Simulation summary

Mo2Ti4CN (P-3m1), pressure: 4 GPa; DFT (PBE); relative change in volume ΔV/V0: -2.052 %
Pb2SSe (P4/mmm), pressure: 1 GPa; r2SCAN meta-GGA; relative change in volume ΔV/V0: -1.749 %
rutile PdO2, pressure: 2 GPa; DFT (PBE); relative change in volume ΔV/V0: -1.067 %
AlScO3 (R32), pressure: 8 GPa; DFT (PBEsol); relative change in volume ΔV/V0: -3.488 %
SbAgSn2Al2 (P-6m2), at 6 GPa; DFT (PBE); relative change in volume ΔV/V0: -8.343 %
Ti2HfSr3O9 (P4/mmm), pressure: 12 GPa; DFT (PBE); relative change in volume ΔV/V0: -6.170 %
Mo2SSe2Te (P3m1), pressure: 8 GPa; PBE+D3(BJ); relative change in volume ΔV/V0: -9.932 %
PbCdAs2 (P-4m2), pressure: 8 GPa; DFT (PBE); relative change in volume ΔV/V0: -12.83 %